Simulation summary

HSE06@PBE gives ordered Ga0.5Al0.5N [R-3m] a calculated smallest valence-to-conduction band gap at the same k-point of 4.170 eV.
Measurements on PbF2 (Fm-3m) find a band gap of 5.0 eV (CaF2 type, approximate). SCAN predicts that β-PbF2 has a calculated smallest valence-to-conduction band gap at the same k-point of 4.956 eV.
PBE+D4 gives Mg3Zn5S7Se [P3m1] (-1% equibiaxial strain in (11-20)) a calculated smallest valence-to-conduction band gap at the same k-point of 1.733 eV.
HSE06@PBE gives In4N3Cl3 [Cm] (-1% equibiaxial strain in (001)) (remark: doubtful: the step to a band edge, which was taken from another method's bands, may not hold here) a calculated smallest valence-to-conduction band gap at the same k-point of 0.669 eV.